crystal, symmetry, system, functional, remark, result
Na2FeC5N6H4O3, Pnnm, -, DFT (LDA), -, electron band mass 9.07 m_e
MnFe2Al3, Cmmm, at a pressure of 6 GPa, MACE-MPA-0 (machine-learned potential), -, V/N 11.7 Å³/atom
ordered AuGaTe0.25Se1.75, Pm, -, DFT-r2SCAN, -, theoretical Eg^dir 1.359 eV
SiSe2, P-3m1, -3% [11-20] uniaxial strain, MACE-MPA-0+D3(BJ) (machine-learned potential), -, "strain-induced change in total energy 8.057 meV atom⁻¹; σ (uniaxial, tension positive) -4.216 GPa"
HfTi2S6, C2/m, -, vdW-DF-cx, doubtful: it includes the strain energy of another functional's geometry, enthalpy of formation -1.73 eV atom⁻¹
MoO3-II, -, shear strain of +1.5% between the [100] and [010] directions, rev-vdW-DF2, doubtful: two programs disagree under rev-vdW-DF2, electron band mass 0.99 m_e
C6H9N3S2, P21, -3% biaxial strain in the (001) plane, rVV10, -, V/N 10.9 Å³/atom
Rb2HgF6, Fm-3m, in the Cs2HgF6 lattice, DFT-r2SCAN, -, reflectance (589 nm) 15.95 %; real refractive index (589 nm) 1.462; extinction coefficient k at 589 nm 0.947; real refractive index (193 nm) 1.431; extinction coefficient k at 193 nm 0.000